Computed values

| Compound | Case | Theory | Remark | ΔI_IR gained per cell (equal-height single line) [km/mol] |
|---|---|---|---|---|
| pristine Si(001)(2×1) | gain peak (mostly the Si-H stretch of SiH2 bonded to C and Si) in the infrared difference spectrum (after less before, reacting groups only, field normal to the surface, 20 cm-1 line width) of the step SiH3CH3(g) → SiH2CH3* + H* (at the two atoms of one dimer (bare Si and bare Si)), simulation cell of 2.4 nm² | r2SCAN+rVV10 | not checked against measurements; this method's intensities are noisy on Si and Ge, and weak ones by twofold or more; the product may have lower forms | 16 |